Tl3Pr2AcS6 (C2/m) by r2SCAN+rVV10 -> me* 0.97 m₀
rhombohedral Ga6IrCoBa2 (R-3m) by r²SCAN -> partial DOS of Ba 5d states at EF per eV and Ba atom 0.21, partial DOS of Co 3d states at EF per eV and Co atom 0.74, partial DOS of Ir 5d states at EF per eV and Ir atom 0.27, partial DOS of Ga 4s states at EF per eV and Ga atom 0.010, partial DOS of Ga 4p states at EF per eV and Ga atom 0.17
tetragonal Ru5MnSc2B2 (P4/mbm) by r²SCAN -> partial DOS of Sc 3d states at EF per eV and Sc atom 0.32, partial DOS of Mn 3d states at EF per eV and Mn atom 0.45, partial DOS of Ru 4d states at EF per eV and Ru atom 0.83, partial DOS of B 2p states at EF per eV and B atom 0.21
monoclinic SnSiF6 (C2/c) by r²SCAN -> EFG Vzz (Sn) -8.46 ×10²¹ V/m², ηQ(Sn) 0.17, EFG Vzz (Si) -2.71 ×10²¹ V/m², ηQ(Si) 0.76
K3Bi2InS6 (C2/m) by r2SCAN+rVV10 -> me* 0.35 m₀
cubic Cu2MgSc (Fm-3m) by r²SCAN -> shear modulus μ 42.7 GPa, Young's modulus (Y) 110 GPa, Poisson ratio (ν) 0.29, volumetric mass density 5.10 g/cm³, modulus of hydrostatic compression 87.7 GPa, AU 0.64
orthorhombic ZnYCsO3 (Cmcm) by r²SCAN -> r2SCAN band gap before spin-orbit correction 3.60 eV
trigonal RhLi2NaH6 (P-3m1) by r2SCAN shifted to the HSE06 gap -> n∞ 1.76, electronic dielectric constant 3.10, n at 589 nm 1.80, long-wavelength birefringence 0.059, double refraction for 589 nm light 0.070, Abbe number 26
tetragonal AlLi2F6 (P42/mnm) by r²SCAN -> calculated band gap Eg 0.00 eV
orthorhombic Sn3La7C2 (Cmmm) by r²SCAN -> partial DOS of La 5d states at EF per eV and La atom 0.65, partial DOS of La 4f states at EF per eV and La atom 0.077, partial DOS of Sn 5s states at EF per eV and Sn atom 0.024, partial DOS of Sn 5p states at EF per eV and Sn atom 0.30, partial DOS of C 2p states at EF per eV and C atom 0.15
cubic La21Fe8C12Bi7 (Fm-3m) by r²SCAN -> number of 2p electrons per carbon atom in filled states 3.2, normalized first moment of the occupied C 2p projected density of states about EF -2.85 eV, number of 6s electrons per bismuth atom in filled states 1.6, normalized first moment of the occupied Bi 6s projected density of states about EF -10.74 eV, number of 6p electrons per bismuth atom in filled states 3.8, normalized first moment of the occupied Bi 6p projected density of states about EF -2.22 eV
orthorhombic RhTi6C4 (Cmcm) by r²SCAN -> imaginary part of the interband dielectric function at 0.5 eV 78, imaginary part of the interband dielectric function at 0.75 eV 52, imaginary part of the interband dielectric function at 1 eV 48, imaginary part of the interband dielectric function at 1.25 eV 31, imaginary part of the interband dielectric function at 1.5 eV 22, imaginary part of the interband dielectric function at 2 eV 18